Computed values

r2SCAN run on CuPt-ordered GaAlAs2 (R3m), carriers: electrons, per-atom: 0.05 finished: SC transition temperature (r2SCAN, electron-doped, 0.05 e⁻/atom) = 0.0 K, superconducting critical temperature T_c at an electron doping of 0.05 per atom (anisotropic theory, r2SCAN) = 0.0 K, λ (r2SCAN, electron doping of 0.05 e/atom) = 0.29, ω_log (r2SCAN, electron doping of 0.05 e/atom) = 15.1 meV
r2SCAN run on tetragonal PbPr2S4 (#122), carriers: electrons, per-atom: 0.05 finished: SC transition temperature (r2SCAN, electron-doped, 0.05 e⁻/atom) = 4.2 K, superconducting critical temperature T_c at an electron doping of 0.05 per atom (anisotropic theory, r2SCAN) = 4.2 K, λ (r2SCAN, electron doping of 0.05 e/atom) = 0.69, ω_log (r2SCAN, electron doping of 0.05 e/atom) = 11.7 meV
r2SCAN run on zincblende AlAs, carriers: electrons, per-atom: 0.05 finished: SC transition temperature (r2SCAN, electron-doped, 0.05 e⁻/atom) = 0.0 K, superconducting critical temperature T_c at an electron doping of 0.05 per atom (anisotropic theory, r2SCAN) = 0.0 K, λ (r2SCAN, electron doping of 0.05 e/atom) = 0.204, ω_log (r2SCAN, electron doping of 0.05 e/atom) = 23.4 meV